Simulation summary

Task: estimate the optB86b-vdW result for tetragonal AgCu2SbS4 (I-42m, no. 121).
Answer: magnetization M 0.00 μB per atom

Task: estimate the r²SCAN, from the optical spectrum result for YCoGa2 (Cmmm).
Answer: Drude plasma frequency 1.98 eV